DFT results

MnTaMoO₆ (P4₂nm)
functional: DFT (r2SCAN)
mean atomic spin moment of manganese including its induced spin density: 4.71 Bohr magnetons
mean atomic spin moment of molybdenum including its induced spin density: 1.02 Bohr magnetons

LiPtF₆ (R3̄)
functional: DFT (r2SCAN)
mean atomic spin moment of platinum including its induced spin density: 0.99 Bohr magnetons

NiScF6 (R-3)
functional: r2SCAN+U
mean atomic spin moment of nickel including its induced spin density: 3 Bohr magnetons

Ra₂RuF₈ (C2/m)
functional: DFT (r2SCAN)
mean atomic spin moment of ruthenium including its induced spin density: 2 Bohr magnetons